When the gas-phase dissociative electron attachment e⁻ + ZnMe(OPh) → ZnMe⁻ + OPh is calculated with r2SCAN-D4//ωB97X-D3(BJ) (remark: not checked against measurements), the thermodynamic threshold (T = 0 K) is 2.30 eV.
When the reaction MoBr4(g) + e⁻ → MoBr3⁺(g) + Br⁻(g) + e⁻ is calculated with r2SCAN-D4//ωB97X-D3(BJ) (remark: not checked against measurements), the thermodynamic threshold (T = 0 K) is 8.23 eV.